Simulation summary

| Compound | Space group | Case | Functional | Remark | Result |
|---|---|---|---|---|---|
| a-InGaZnO (In:Ga:Zn = 1:1:4) | - | O atom (bonded to 1 In, 1 Ga and 2 Zn; 3.09 Å from the defect) at interstitial H (charge -1; as H on metal; nearest metals In at 1.8 Å, In at 2.0 Å, Zn at 3.0 Å, Zn at 3.0 Å and Zn at 3.2 Å) | LAK on r2SCAN geometries | such values missed their lab check; a learned potential made the glass; usually not the lowest form at this charge; includes a lasting rearrangement of the glass | quadrupole coupling C_Q of ¹⁷O 2.86 MHz |
| zinc-blende Ge0.5Si0.5 | F-43m, cubic | cobalt replacing germanium | DD-RSH-CAM | this method missed its lab check on levels | emission width at 300 K (hole capture at charge -1) 0.20 eV |
| β-Si3N4 (0001) facet functionalized with NH2 at 6.0/nm² and NH at 6.0/nm² | - | F atom (in F4H2NW; bonded to W) of the adsorbed product of the step N-WF5* + NH3 → N-WF4(NH2)* + HF (earlier: WF6 binds at N-H and loses F as HF), surface coverage 0.67 nm⁻² | r2SCAN ΔSCF on r2SCAN+rVV10 geometries | its lab check passed, but had no case like this; the product may have lower forms | core-level F 1s binding energy (from the vacuum level of the adsorbate-free surface, calibrated to one measured line) 687.36 eV |
| HfF4(100) | - | reaction Hf(OCH3)3* + F* → Hf vacancy + HfF(OCH3)3(g) at a top Hf atom (originally bonded to 6 F), 1.52 nm² cell | r2SCAN+rVV10 | not checked against measurements; a state may be metastable | desorption energy of the etch product 4.35 eV |
| gas-phase ion-pair formation e⁻ + SiCl4(NHMe2) → SiCl3(NHMe2)⁺ + Cl⁻ + e⁻ | - | - | PBE0-D3(BJ)//ωB97X-D3(BJ) | not checked against measurements | thermochemical threshold energy at 0 K 5.65 eV |
| InGaZnO4 | P2/m, monoclinic | nitrogen replacing oxygen, ordered cation arrangement, O site bonded to 2 Ga and 2 Zn at 2.03 Å on average, net magnetization 1 μB (q = 0), 0 μB (q = -1) | DD-r2SCAN + one-dimensional multiphonon theory with HSE06 coupling | such values missed their lab check badly, and real capture can be far faster | direct multiphonon capture cross-section at 300 K (electron capture at charge 0) 2.4e-15 cm² |
| As-doped 4H-SiC (P6₃mc, 1.3×10²¹ cm⁻³, 2.78% of C sites substituted) | - | neutral impurity under periodic boundary conditions, hexagonal-layer site surrounded by 4 Si, site-symmetry group 3m, cell held at the undoped r2SCAN lattice, without spin-orbit coupling | HSE06 on r2SCAN geometries | not checked against measurements; another form is close in energy, and other methods may prefer it | dopant scattering potential for electrons (rms matrix element times cell volume, between states 0.79 Å⁻¹ apart and 0.40 eV from the band edge) 70 eV Å³ |
| *CNH2 → *CNH + *H on NbSi2(10-12) (Si-terminated) | - | - | r2SCAN+rVV10//rev-vdW-DF2 | the same calculation in rev-vdW-DF2 missed its lab check; the surface itself rearranges | activation barrier from the adsorbed reactant 1.08 eV |
| amorphous SiO2 | - | reaction Si-O + HF → Si-F + H-O of one molecule with one Si-O bond, at one 1.63 Å bond picked for a low transition state, with the attacked Si bonded to 4 O, and the leaving O to 2 Si at an angle of 125° to the bond | PBE0-D3(BJ) on r2SCAN+rVV10 geometries | not checked against measurements; a learned potential made the glass | energy of the molecule beside the bond before it reacts (relative to the free gas and the empty glass) -0.32 eV |
| Σ7 (321)[-111] symmetric tilt grain boundary in fluorite CoSi2 | - | - | LAK + Landauer transport | the same calculation in r2SCAN missed its lab check on pure metals' clean boundaries | specific resistance 2.07 fΩ m²; mean electron reflection probability 62.4 %; Landauer conductance per area 0.3014 ×10¹⁵ S/m² |
| monoclinic ZrO2(010) between TiN(001) electrodes with 5.5 more O per nm² | - | O vacancy (2.0 Å into the monoclinic ZrO2(010) from the electrode's outer plane; nearest its centre are O at 1.1 Å, Ti at 2.0 Å and O at 2.1 Å) in a stack | PBEsol on r2SCAN geometries | atoms' shifts narrowly missed their lab check; one small model of the interface; includes a wider rearrangement of the stack; atoms move off their sites; the defect has rebonded away from its first site | initial-state O 1s binding-energy shift caused by the defect (one atom 1.1 Å from the defect's centre) 0.26 eV; initial-state Ti 2p binding-energy shift caused by the defect (one atom 2.0 Å from the defect's centre) -0.08 eV; initial-state O 1s binding-energy shift caused by the defect (one atom 2.1 Å from the defect's centre) -0.27 eV; initial-state Zr 3d binding-energy shift caused by the defect (one atom 2.3 Å from the defect's centre) 0.24 eV; initial-state O 1s binding-energy shift caused by the defect (one atom 2.5 Å from the defect's centre, the lower in value of 2 sorts there) -0.18 eV; initial-state O 1s binding-energy shift caused by the defect (one atom 2.5 Å from the defect's centre, the higher in value of 2 sorts there) 0.20 eV |
| neutral Fe atom interacting with a neutral Co atom in vacuum | - | lowest-lying state found, central collision (b = 0), energy in the centre-of-mass frame | scalar-relativistic LDA | not checked against measurements | distance of closest approach (at 1 eV) 1.435 Å; distance of closest approach (at 3 eV) 1.382 Å; distance of closest approach (at 10 eV) 1.260 Å; distance of closest approach (at 30 eV) 1.098 Å; distance of closest approach (at 100 eV) 0.899 Å; distance of closest approach (at 300 eV) 0.705 Å |
| Ru (0001), bare | - | reaction [C5H14NSi]* + AlMe3 → Me* + [C5H14NSi]AlMe2* (AlMe3 = trimethylaluminium) at a full inhibitor layer of (dimethylamino)trimethylsilane (bound by SiMe3(NMe2) → SiC5H14N* + ½ H2; 1.9 per nm²), slab cell with a surface area of 1.57 nm² | optB88-vdW//r2SCAN+rVV10 | not checked against measurements; other bonds change too | reaction energy (from the separated reactants to the adsorbed products) -0.85 eV |
| attack of OH⁻ on Si(OH)3-OZr(OH)3 (a cluster representing zirconium silicate) that breaks the Si–O bond in water | - | associative pathway, 3 additional explicit waters, etchant concentration 1 mol/L | PBE0-D3(BJ)/SMD//B3LYP-D4 | this method missed its lab check; the metal has fewer neighbors than in many solids, so may react far more easily than its film; the metal may hold too few waters; forms with a further bridge, which can be much lower, were left out | Gibbs energy barrier at 25 °C (largest rise from the reactants or any minimum reached first) 83.1 kJ/mol; log10 of the Eyring rate per bond in s⁻¹ (25 °C, 1 mol/L of etchant) -1.8 |
| MoP | P-6m2, hexagonal | vacancy-assisted ruthenium migration, substitutional on the Mo site, paired with a Mo vacancy, chemical potentials limited by the elemental phases or spontaneous vacancy formation, competing compounds neglected | optB86b-vdW on r2SCAN geometries | the same calculation in r2SCAN missed its lab check; a structure wasn't relaxed in its final electronic state; a saddle isn't fully relaxed; diffusion in real samples may be far faster | activation energy of diffusion with equilibrium vacancies (Mo-rich) 5.97 eV; activation energy of diffusion with equilibrium vacancies (P-rich) 4.60 eV |
| a free-standing (010) film of 6 cation layers cut from polar orthorhombic (Pca21) ZrO2 | - | polar axis c, with 1 NH3 taken up on each face per 27 Å² cell | HSE06 on r2SCAN+rVV10 geometries | not checked against measurements; sensitive to the arrangement of H; the k-mesh can miss a band edge | ionisation energy (mean of both faces) 6.19 eV; electron affinity (mean of both faces) 0.85 eV; theoretical band gap (counting any surface states) 5.34 eV |